Cu₂SiTe₃ (Cc, monoclinic), temperature: 300 by Boltzmann equation in PBEsol → mean lattice thermal conductivity at 300 K by the Boltzmann equation in PBEsol 7.33 W/(m K), lattice thermal conductivity in its worst direction at 300 K by the Boltzmann equation in PBEsol 7.14 W/(m K), ratio of the best direction's lattice thermal conductivity to the worst's at 300 K by the Boltzmann equation in PBEsol 1.08, mean width of the phonons, as a share of their frequency, at 300 K by the Boltzmann equation in PBEsol 1.16 %
W2IrN (P-6m2) by Meep, on r2SCAN → wire-grid extinction ratio at 365 nm 49.2 dB, wire-grid transmittance at 365 nm 60 %
CdAl₂SiAs₄ (I4̄, tetragonal) by r2SCAN → net moment 0.0 μB per atom
Nb4SeS3 (P-6m2) by r2SCAN → volume 16 Å³ per atom